Simulation summary

At the r²SCAN+D3(BJ) level, an isolated sheet of ordered Zr0.75Ti0.25S2 (space group R-3m) (1-layer slab) shows a cleaving energy of 0.32 J m⁻².
At the MS0 level, a substitutional Sn impurity at the In site (next to 2 P and 2 Sb) in ordered In0.4Ga0.6P0.4Sb0.6 (space group Cm) (sublattice concentration 1/6) (remark: doubtful: it includes the strain energy of another functional's geometry) shows a substitution energy E_sub of 0.82 eV.